formula & system & functional & remark & result \\
\hline
In-Ga-Zn oxide (amorphous, 5:1:3 metal atomic ratio) & In atom (bonded to 5 O; 3.00 Å from the defect) at interstitial H (charge -1; as a hydroxyl; nearest metals Zn at 2.7 Å, In at 2.8 Å, In at 2.8 Å, In at 2.8 Å and Zn at 2.9 Å) & DFT (r2SCAN) & such values missed their lab check, which had only other elements; a learned potential made the glass; it may ionize in a larger cell; metals trap two of the electrons, and in HSE06 such forms are almost never as stable as charge +1; includes a lasting rearrangement of the glass & ¹¹⁵In NMR quadrupolar coupling parameter C_Q -162 MHz; EFG asymmetry parameter η 0.52 \\
amorphous In-Zn-O with In:Zn = 1:1 & In atom (bonded to 6 O; 3.35 Å from the defect) at an O vacancy holding two H (charge 0; as two H on metals; the missing O was bonded to 2 In and 1 Zn; nearest metals Zn at 1.9 Å, In at 2.0 Å, In at 2.1 Å, In at 3.1 Å and In at 3.4 Å) & HSE06 on r2SCAN geometries & such values missed their lab check, which had only other elements; a learned potential made the glass; includes a lasting rearrangement of the glass & ¹¹⁵In NMR quadrupolar coupling parameter C_Q -167 MHz \\
low-density amorphous InGaZnO$_{4}$ (5.24 g/cm³) & In atom (bonded to 6 O; 2.80 Å from the defect) at interstitial H (charge +1; as a hydroxyl; nearest metals Zn at 2.4 Å, Zn at 2.4 Å, In at 2.7 Å, In at 2.7 Å and In at 2.7 Å) & DFT (r2SCAN) & such values missed their lab check, which had only other elements; a learned potential made the glass & ¹¹⁵In NMR quadrupolar coupling parameter C_Q -216 MHz; EFG asymmetry parameter η 0.23 \\
In-Ga-Zn oxide (amorphous, 4:2:3 metal atomic ratio) & In atom (bonded to 5 O and 1 H; to 6 O without the defect; 2.05 Å from the defect) at an O vacancy holding one H (charge +1; as H on metal; the missing O was bonded to 3 In; nearest metals In at 2.0 Å, In at 2.2 Å, In at 2.2 Å, Ga at 3.0 Å and Zn at 3.1 Å) & LAK on r2SCAN geometries & such values missed their lab check, which had only other elements; a learned potential made the glass & ¹¹⁵In NMR quadrupolar coupling parameter C_Q -288 MHz \\
amorphous form of In$_{2}$O$_{3}$ & In atom (bonded to 6 O; 3.86 Å from the defect) at an O vacancy (charge +2; the missing O was bonded to 3 In; nearest metals In at 2.1 Å, In at 2.5 Å, In at 3.3 Å, In at 3.4 Å and In at 3.5 Å) & DFT (r2SCAN) & such values missed their lab check, which had only other elements; a learned potential made the glass; includes a lasting rearrangement of the glass & ¹¹⁵In NMR quadrupolar coupling parameter C_Q 166 MHz; EFG asymmetry parameter η 0.52 \\
amorphous In-Zn-O with In:Zn = 5:1 & In atom (bonded to 5 O; 2.84 Å from the defect) at interstitial H (charge -1; as a hydroxyl; nearest metals Zn at 2.5 Å, In at 2.6 Å, In at 2.8 Å, In at 2.9 Å and In at 2.9 Å) & HSE06 on r2SCAN geometries & such values missed their lab check, which had only other elements; a learned potential made the glass; it may ionize in a larger cell; metals trap two of the electrons, and in HSE06 such forms are almost never as stable as charge +1; includes a lasting rearrangement of the glass; the sign means little, as η is near 1 & ¹¹⁵In NMR quadrupolar coupling parameter C_Q -347 MHz \\
In-Ga-Zn oxide (amorphous, 1:1:2 metal atomic ratio) & In atom (bonded to 6 O; to 5 O without the defect; 2.69 Å from the defect) at interstitial H (charge +1; as a hydroxyl; nearest metals Zn at 2.3 Å, Zn at 2.6 Å, Zn at 2.6 Å, In at 2.7 Å and In at 2.8 Å) & DFT (r2SCAN) & such values missed their lab check, which had only other elements; a learned potential made the glass & ¹¹⁵In NMR quadrupolar coupling parameter C_Q 171 MHz; EFG asymmetry parameter η 0.35 \\
In-Ga-Zn oxide (amorphous, 4:1:1 metal atomic ratio) & In atom (bonded to 4 O; 3.60 Å from the defect) at an O vacancy (charge 0; the missing O was bonded to 1 In and 2 Ga; nearest metals Ga at 1.4 Å, In at 1.9 Å, Ga at 2.0 Å, In at 3.5 Å and In at 3.6 Å) & HSE06 on r2SCAN geometries & such values missed their lab check, which had only other elements; a learned potential made the glass & ¹¹⁵In NMR quadrupolar coupling parameter C_Q -170 MHz \\